DFT results

Task: estimate the HISS result for the Li–C complex (Li$_\text{i}$–C$_\text{O}$) in alpha-quartz silicon(IV) oxide (net magnetization 1 μB (q = 0), 0 μB (q = -1)).
Answer: mass-weighted displacement ΔQ between the charge states (0/-1) 2.02 amu^½ Å and largest displacement of an atom between the charge states (0/-1) 0.15 Å